At the DFT (PBEsol) level, Zr3Ga3Al2 (Pmmm) shows a bulk modulus of 108 GPa. According to DFT (PBEsol), FeCoPd2 (P3m1) has a density of states within about 0.2 eV of the Fermi level of 1.171 states/eV per atom, a mean Fermi velocity of 2.595 10⁵ m/s, a spin polarisation near the Fermi level of -63.31 % and a largest spin moment on one atom of 2.740 μB. According to DFT (r2SCAN), beta-NaFeO2-type magnesium silicon nitride ([001] axis strained uniaxially by -0.8%) has a computed band gap of 4.83 eV. Experimentally, unstrained MgSiN2 (Pna21) has a band gap of 5.6 eV (X-ray emission and absorption). According to DFT (PBEsol), tetragonal yttrium disilicide has a density of states within about 0.4 eV of the Fermi level of 0.428 states/eV per atom. At the MACE-MPA-0 (machine-learned potential) level, RuCo4Al5 (#65) shows a lowest optical phonon at the zone centre (negative if imaginary) of 106.7 cm⁻¹. According to HSE12, Sr4AuIn3 (#25) has a volume of 34.6 Å³/atom. According to DFT (PBEsol), KLiZnS2 (#119) has an elastic constant C33 of 54.02 GPa, an elastic constant C44 of 9.76 GPa, a Poisson's ratio (Hill average) of 0.270, a longitudinal speed of sound in a polycrystal of 4.446 km/s, a transverse speed of sound in a polycrystal of 2.497 km/s and an elastic Debye temperature of 304.9 K. At the hybrid DFT (HSE06) level, magnesium sulphide (#216) shows a lattice constant a of 5.663 Å, a density of 2.062 g/cm³, a mean distance to the nearest neighbour of 2.452 Å and a shortest distance from Mg to another atom of 2.452 Å. As measured, it has a = 5.62 Å (zincblende). As measured, MgS (cubic, Fm-3m) has a density of 2.68 g/cm³ (298 K). According to DFT (LDA), CsSrCaO6Br (#146) (remark: doubtful: it includes the strain energy of another functional's geometry) has a formation energy of -1.77 eV/atom. At the GW (G₀W₀@PBEsol) level, Hf2PtS2Se4 (#8) ([001] axis strained uniaxially by -2%) shows a computed smallest direct gap of 1.571 eV. According to SCAN, ordered YTa0.5Nb0.5Sn (#115) has a volume of 23.6 Å³/atom. According to MACE-MPA-0 (machine-learned potential), ScHf2Ru9 (#166) has a formation energy of -0.14 eV/atom. At the hybrid DFT (HSE06) level, InGaWO6 (#163) (uniaxially strained by -1.5% along [0001], zero transverse strain) shows a mean distance to the nearest neighbour of 1.948 Å, a shortest distance from W to its first shell of neighbours of 1.912 Å and a longest distance from W to its first shell of neighbours of 1.912 Å. According to DFT (r2SCAN), ordered TiGa0.75Al0.25 (#25) has a volume of 16.0 Å³/atom. According to DFT (PBEsol), Ni3Sb (#139) has a bulk modulus of 194 GPa. According to hybrid DFT (HSE06), CdGaSiN3 (#9) has an onset of strong absorption (10 per μm) of 4.438 eV, a reflectance at 589 nm of 14.64 %, a refractive index at 589 nm of 2.239, an extinction coefficient at 589 nm of 0.000, a refractive index at 193 nm of 2.779 and an extinction coefficient at 193 nm of 0.794. According to hybrid DFT (HSE06), Sc2ZrNiCu2Al3 (Amm2) (+2.25% biaxial strain in the (100) plane) (remark: doubtful) has an energy relative to the unstrained cell of 6.032 meV/atom. According to evGW@r2SCAN, indium orthoniobate (#13) ([010] axis strained uniaxially by +0.5%) has a computed band gap of 5.38 eV. At the hybrid DFT (HSE06) level, Sn4SiCGe4 (#1) (+1% equibiaxial strain in (001)) shows a computed band gap of 0.26 eV. At the r2SCAN+D3(BJ)-ATM+SOC level, Zr4PSe5 (#12) shows a computed band gap of 0.00 eV. According to PET-OMat-S (machine-learned potential), Cu3Pb (#59) has a volume of 16.1 Å³/atom. According to GW (G₀W₀@PBEsol), a two-dimensional structure of ScGeBiTe4 (+0.75% in-plane biaxial strain) has a computed smallest direct gap of 1.364 eV. According to DFT (PBEsol), Mg3RuPd2InGe2 (#38) has a bulk modulus of 106 GPa. At the PET-MAD-S 1.6 (machine-learned potential) level, GeGa2S4 (#12) shows a bulk modulus of 20 GPa.